DFT results

compound	symmetry	case	method	remark	result
antiparallel bilayer of H-WTe2 on GaS sliding from AbbA BaB to AbbA CbC stacking	-	stacking sequence read from the bottom up, capital letters denote anions, lattice-matched by strain	r²SCAN+rVV10	not checked against measurements	unit-cell parameter 3.559 Å; biaxial strain Δa/a0 of the GaS sheet -0.49 %; biaxial strain of the H-WTe2 layer 0.51 %; change in the potential step ΔV = V(vacuum above) − V(vacuum below) -13.3 mV; half the magnitude of the change in 2D out-of-plane polarization on switching 0.059 pC/m; interlayer binding energy (in AbbA BaB stacking) 18.14 meV/Å²
Ag	Fm-3m	interstitial Cl, under 1 bar each of HCl and H2, if no compound forms	DFT (r2SCAN)	not checked against measurements	common logarithm of the equilibrium Cl-to-host atom ratio in solid solution at 100 °C -45.7; common logarithm of the equilibrium Cl-to-host atom ratio in solid solution at 400 °C -27.5; common logarithm of the equilibrium Cl-to-host atom ratio in solid solution at 800 °C -19.0